{"formula": "amorphous InGaZnO₄ cooled from the melt at 3 K/ps", "case": "O atom (bonded to 1 In, 1 Ga and 1 Zn; 3.62 Å from the defect) at interstitial H (charge -1; as a hydroxyl; nearest metals Zn at 2.5 Å, Ga at 2.7 Å, Ga at 2.8 Å, Zn at 2.8 Å and In at 2.9 Å)", "xc": "LAK on r²SCAN geometries", "remark": "such values missed their lab check; a learned potential made the glass; metals trap two of the electrons, and in HSE06 such forms are almost never as stable as charge +1", "oxygen-17 quadrupolar coupling C_Q [MHz]": 4.83}